[r2SCAN ΔSCF on r2SCAN+rVV10 geometries] am-SiO2 with a surface concentration of 4.1 Si-CH3 moieties per nm², surface O atom (bonded to Si, and to Hf of the adsorbate; 1.0 Å below the adsorbate-free surface's top heavy atom) beside reacted Hf(OiPr)4 (split into C9H21HfO3 (on O) and C3H7O (on Si)), adsorption density 0.34 nm⁻² (remark: its lab check passed, but had no case like this; one small patch, and a learned potential made the glass; other products may be lower): O 1s core-level binding energy (CLBE, from the surface's pre-adsorption vacuum level, aligned to one measured peak) = 535.95 eV, O 1s chemical shift referenced to the substrate's own O 1s line = -1.39 eV, initial-state part of BE(O 1s) − BE(substrate O 1s) = -0.93 eV, final-state term of ΔE_B(O 1s) relative to the substrate peak = -0.46 eV
[HSE06 ΔSCF on r2SCAN+rVV10 geometries] surface-hydroxylated bixbyite-structured In2O3(111) bearing 3.4 bridge-bonded OH per nm², surface O atom (bonded to H and In, and to Si of the adsorbate; 0.8 Å above the adsorbate-free surface's top heavy atom) beside the adsorbed product of the step O-H* + Si2Cl6 → O-Si(SiCl3)Cl2* + HCl (SiCl3 = trichlorosilyl), adsorption density 0.56 nm⁻² (remark: its lab check passed, but had no case like this; the product may have lower forms): O 1s core-level binding energy (CLBE, from the surface's pre-adsorption vacuum level, aligned to one measured peak) = 536.40 eV, O 1s chemical shift referenced to the substrate's own O 1s line = 2.58 eV
[HSE06 ΔSCF on r2SCAN+rVV10 geometries] amorphous Ta2O5 with a surface OH density of 4.7 nm⁻², surface O atom (bonded to H and Ta, and to Al of the adsorbate; 0.8 Å below the adsorbate-free surface's top heavy atom; one of 2 alike) beside the adsorbed product of the step O-H* + AlMe2Cl → O-AlMeCl* + CH4, adsorption density 0.79 nm⁻² (remark: its lab check passed, but had no case like this; one small patch, and a learned potential made the glass; the surface is metastable, as it has a lower form; the product may have lower forms): O 1s core-level binding energy (CLBE, from the surface's pre-adsorption vacuum level, aligned to one measured peak) = 536.76 eV, O 1s chemical shift referenced to the substrate's own O 1s line = 1.44 eV
[r2SCAN ΔSCF on r2SCAN+rVV10 geometries] clean (110) surface of molybdenum, O atom (bonded to C, and to 2 Mo of the surface; one of 2 alike) of intact adsorbed Cr(CO)6, adsorption density 0.89 nm⁻² (remark: its lab check passed, but had no case like this): O 1s core-level binding energy relative to E_F (calibrated against one experimental peak) = 531.28 eV
[HSE06 ΔSCF on r2SCAN+rVV10 geometries] wurtzite ZnO(10-10) fluorinated to 11.9 F/nm², O atom (bonded to H and C, and to Zn of the surface; donating an H bond to O) of intact adsorbed MeOH, adsorption density 0.75 nm⁻² (remark: its lab check passed, but had no case like this; the surface is metastable, as it has a lower form): O 1s core-level binding energy (CLBE, from the surface's pre-adsorption vacuum level, aligned to one measured peak) = 539.08 eV, O 1s chemical shift referenced to the substrate's own O 1s line = 1.84 eV
[HSE06 ΔSCF on r2SCAN+rVV10 geometries] (001)-oriented monoclinic HfO2 after surface hydroxylation (7.6 × 10¹⁴ OH/cm² in bridging sites), surface O atom (bonded to 2 Hf, and to Ta of the adsorbate; 0.2 Å below the adsorbate-free surface's top heavy atom) beside the adsorbed product of the step O-H* + Ta(NMe2)5 → O-Ta(NMe2)4* + HNMe2, adsorption density 0.95 nm⁻² (remark: its lab check passed, but had no case like this; the product may have lower forms): O 1s core-level binding energy (CLBE, from the surface's pre-adsorption vacuum level, aligned to one measured peak) = 535.07 eV, O 1s chemical shift referenced to the substrate's own O 1s line = -0.24 eV
[PBEsol ΔSCF on r2SCAN+rVV10 geometries] hydroxylated anatase TiO2(001), with 4.7 terminal OH per nm², surface O atom (bonded to 2 Ti, and to O of the adsorbate; 2.0 Å below the adsorbate-free surface's top heavy atom) beside adsorbed atomic O, coverage 0.78 per nm² (remark: the real surface's full reconstruction is left out; a bond of the surface opens; less sure, as electrons probably drifted into a level that the hole pulls down): O 1s core-level binding energy (CLBE, from the surface's pre-adsorption vacuum level, aligned to one measured peak) = 537.84 eV, O 1s chemical shift referenced to the substrate's own O 1s line = 2.15 eV
[r2SCAN ΔSCF on r2SCAN+rVV10 geometries] clean (100) surface of copper, O atom (bonded to O, and to 2 Cu of the surface; one of 2 alike) of intact adsorbed O2, adsorption density 0.99 nm⁻²: O 1s core-level binding energy relative to E_F (calibrated against one experimental peak) = 530.43 eV
[PBEsol ΔSCF on r2SCAN+rVV10 geometries] clean (0001) surface of titanium, O atom (bonded to 3 Ti of the surface; one of 2 alike) of reacted RuO4 (split into ORu (on Ti) and 3 × O (on Ti)), adsorption density 0.84 nm⁻² (remark: its lab check passed, but had no case like this; other products may be lower): O 1s core-level binding energy relative to E_F (calibrated against one experimental peak) = 530.60 eV
[PBEsol ΔSCF on r2SCAN+rVV10 geometries] α-Al2O3(0001) after hydroxylation, with 5.1 OH/nm² in terminal and 5.1 OH/nm² in bridging positions, surface O atom (bonded to 2 H and Al; donating an H bond to O; 0.2 Å below the adsorbate-free surface's top heavy atom) beside intact adsorbed HfCl4, adsorption density 0.73 nm⁻² (remark: its lab check passed, but had no case like this; a bond of the surface opens): O 1s core-level binding energy (CLBE, from the surface's pre-adsorption vacuum level, aligned to one measured peak) = 539.51 eV, O 1s chemical shift referenced to the substrate's own O 1s line = 3.00 eV
[HSE06 ΔSCF on r2SCAN+rVV10 geometries] (001)-oriented monoclinic ZrO2 after surface hydroxylation (7.5 × 10¹⁴ OH/cm² in bridging sites), surface O atom (bonded to H and 2 Zr, and to Hf of the adsorbate; 0.2 Å above the adsorbate-free surface's top heavy atom) beside the adsorbed product of the step O-Hf(NMe2)3* + H2O → O-Hf(NMe2)2(OH)* + HNMe2 (earlier: Hf(NMe2)4 binds at O-H and loses NMe2 as HNMe2), adsorption density 0.93 nm⁻² (remark: its lab check passed, but had no case like this; the product may have lower forms): O 1s core-level binding energy (CLBE, from the surface's pre-adsorption vacuum level, aligned to one measured peak) = 536.98 eV, O 1s chemical shift referenced to the substrate's own O 1s line = 1.94 eV
[r2SCAN ΔSCF on r2SCAN+rVV10 geometries] pristine Cu2O(111), surface O atom (bonded to H, and to Si of the adsorbate; 2.0 Å above the adsorbate-free surface's top heavy atom) beside reacted SiH2(NHtBu)2 (split into C8H21N2Si (on Cu and O) and OH (with O from the slab, with no bond to the surface)), adsorption density 0.81 nm⁻² (remark: its lab check passed, but had no case like this; another termination may be more stable; the surface is metastable, as it has a lower form; includes a rearrangement of the slab; other products may be lower): O 1s core-level binding energy (CLBE, from the surface's pre-adsorption vacuum level, aligned to one measured peak) = 536.94 eV, O 1s chemical shift referenced to the substrate's own O 1s line = 1.21 eV, initial-state part of BE(O 1s) − BE(substrate O 1s) = -0.57 eV, final-state term of ΔE_B(O 1s) relative to the substrate peak = 1.78 eV
[r2SCAN ΔSCF on r2SCAN+rVV10 geometries] amorphous InGaZnO4 with a surface OH density of 6.9 nm⁻², surface O atom (bonded to Ga, and to Zr of the adsorbate; 0.5 Å below the adsorbate-free surface's top heavy atom) beside the adsorbed product of the step O-Zr(NMe2)3* + H2O → O-Zr(NMe2)2(OH)* + HNMe2 (earlier: Zr(NMe2)4 binds at O-H and loses NMe2 as HNMe2), adsorption density 0.86 nm⁻² (remark: its lab check passed, but had no case like this; one small patch, and a learned potential made the glass; the surface is metastable, as it has a lower form; the product may have lower forms): O 1s core-level binding energy (CLBE, from the surface's pre-adsorption vacuum level, aligned to one measured peak) = 535.03 eV, O 1s chemical shift referenced to the substrate's own O 1s line = 0.48 eV, initial-state part of BE(O 1s) − BE(substrate O 1s) = 0.15 eV, final-state term of ΔE_B(O 1s) relative to the substrate peak = 0.33 eV
[PBEsol ΔSCF on r2SCAN+rVV10 geometries] clean (111) surface of palladium, O atom (bonded to H and C, and to Pd of the surface) of intact adsorbed EtOH, adsorption density 0.95 nm⁻²: O 1s core-level binding energy relative to E_F (calibrated against one experimental peak) = 532.28 eV
[HSE06 ΔSCF on r2SCAN+rVV10 geometries] bare hexagonal La2O3(0001), O atom (bonded to C; O-C 1.14 Å) of intact adsorbed Mo(CO)6, coverage 0.83 per nm² (remark: its lab check passed, but had no case like this; a bond of the surface opens; a little less sure, as it converged slowly): O 1s core-level binding energy (CLBE, from the surface's pre-adsorption vacuum level, aligned to one measured peak) = 538.20 eV
[r2SCAN ΔSCF on r2SCAN+rVV10 geometries] hydroxylated (010) surface of β-Ga2O3 with OH densities of 5.8 nm⁻² (terminal) and 5.8 nm⁻² (bridging), O atom (in C2H6GaO; bonded to H and Ga, and to Ga of the surface; accepting an H bond from O) of the adsorbed product of the step O-GaEt2* + H2O → O-GaEt(OH)* + C2H6 (earlier: GaEt3 binds at O-H and loses Et as C2H6), adsorption density 0.73 nm⁻² (remark: its lab check passed, but had no case like this; the product may have lower forms): O 1s core-level binding energy (CLBE, from the surface's pre-adsorption vacuum level, aligned to one measured peak) = 537.25 eV, O 1s chemical shift referenced to the substrate's own O 1s line = 1.51 eV, initial-state part of BE(O 1s) − BE(substrate O 1s) = 0.62 eV, final-state term of ΔE_B(O 1s) relative to the substrate peak = 0.89 eV
[r2SCAN ΔSCF on r2SCAN+rVV10 geometries] O/TiN(111) (1 ML in bulk-continuation N sites, 1/3 of the O present as OH), surface O atom (bonded to 3 Ti, and to Hf of the adsorbate; 0.2 Å above the adsorbate-free surface's top heavy atom) beside reacted Hf(NMe2)4 (turned into C8H27HfN4 (with H3 from the slab, on O)), adsorption density 0.62 nm⁻² (remark: its lab check passed, but had no case like this; an idealized termination; other products may be lower; the hole is probably overscreened in this small cell): O 1s core-level binding energy relative to E_F (calibrated against one experimental peak) = 531.38 eV
[PBEsol ΔSCF on r2SCAN+rVV10 geometries] AlN(0001) slab with a mixed top termination of 75% Al–OH and 25% Al–H2O, surface O atom (bonded to 2 H and Al; donating an H bond to Cl, donating an H bond to O; level with the adsorbate-free surface's top heavy atom) beside intact adsorbed ZrCl4, adsorption density 1.00 nm⁻² (remark: its lab check passed, but had no case like this; the slab has an unscreened polarization field; the surface is metastable, as it has a lower form; partly dissociated, with a bond stretched by over 18%; the slab's own field lowers the top's lines by roughly 0.55 eV against the substrate's; a bond of the surface opens): O 1s core-level binding energy (CLBE, from the surface's pre-adsorption vacuum level, aligned to one measured peak) = 537.93 eV
[PBEsol ΔSCF on r2SCAN+rVV10 geometries] clean (110) surface of tungsten, O atom (bonded to 3 W of the surface) of the adsorbed product of the step OH* → O* + H* (earlier: OH is adsorbed alone), adsorption density 0.88 nm⁻² (remark: its lab check passed, but had no case like this; the product may have lower forms): O 1s core-level binding energy relative to E_F (calibrated against one experimental peak) = 530.76 eV
[RPBE ΔSCF on r2SCAN+rVV10 geometries] bare C54-TiSi2(001), O atom (bonded to C; one of 2 alike) of intact adsorbed dicobalt hexacarbonyl tert-butylacetylene, coverage 0.64 per nm² (remark: its lab check passed, but had no case like this; the thin slab distorts; the surface is metastable, as it has a lower form; partly dissociated, with a bond stretched by over 18%; a charge-transfer final state, so the main line may lie higher): O 1s core-level binding energy relative to E_F (calibrated against one experimental peak) = 532.73 eV
[PBEsol ΔSCF on r2SCAN geometries] orthorhombic Hf0.5Zr0.5O2 between W(001) electrodes, O atom (bonded to 2 Hf at 2.12 to 2.26 Å and 2 Zr at 2.17 to 2.23 Å; 3.6 Å from the defect's centre; 4.1 Å into the orthorhombic Hf0.5Zr0.5O2 from the electrode's outer plane that the polarization points towards) at interstitial H (1.4 Å outside the electrode's outer plane that the polarization points towards) in a stack (remark: atoms' shifts narrowly missed their lab check; one small model of the interface; the oxide's binding energies are probably too high): O 1s BE (vs. E_F, calibrated to one measured line) = 531.39 eV
[HSE06 ΔSCF on r2SCAN+rVV10 geometries] Si(100)-2×1 surface saturated with H–Si–Si–NH2 dimers, all oriented the same way within a row, O atom (in O2Ru; bonded to Ru, and to Si of the surface) of reacted RuO4 (split into ORu (on Si) and 3 × O (on Si)), adsorption density 0.85 nm⁻² (remark: its lab check passed, but had no case like this; other products may be lower): O 1s core-level binding energy (CLBE, from the surface's pre-adsorption vacuum level, aligned to one measured peak) = 533.58 eV
[PBEsol ΔSCF on r2SCAN+rVV10 geometries] hydroxylated rutile SnO2(110) with 4.7 terminal and 4.7 bridging OH per nm², surface O atom (bonded to 2 Sn, and to Ga of the adsorbate; 0.7 Å below the adsorbate-free surface's top heavy atom) beside the adsorbed product of the step O-GaEt2* + H2O → O-GaEt(OH)* + C2H6 (earlier: GaEt3 binds at O-H and loses Et as C2H6), adsorption density 0.78 nm⁻² (remark: its lab check passed, but had no case like this; the product may have lower forms): O 1s core-level binding energy (CLBE, from the surface's pre-adsorption vacuum level, aligned to one measured peak) = 536.12 eV, O 1s chemical shift referenced to the substrate's own O 1s line = 0.18 eV
[r2SCAN ΔSCF on r2SCAN+rVV10 geometries] clean (111) surface of aluminum, O atom (in C11H10Co2O5; bonded to C; one of 5 alike) of the adsorbed product of the step CCTBA → CO* + C11H10Co2O5* (CCTBA dissociates at its Co-C bond), adsorption density 0.91 nm⁻² (remark: its lab check passed, but had no case like this; the product may have lower forms): O 1s core-level binding energy relative to E_F (calibrated against one experimental peak) = 532.94 eV
[r2SCAN ΔSCF on r2SCAN+rVV10 geometries] clean (111) surface of iridium, O atom (bonded to 3 Ir of the surface; one of 2 alike) of the adsorbed product of the step O2 → O* + O* (O2 dissociates at its O-O bond), adsorption density 0.98 nm⁻² (remark: the product may have lower forms): O 1s core-level binding energy relative to E_F (calibrated against one experimental peak) = 530.08 eV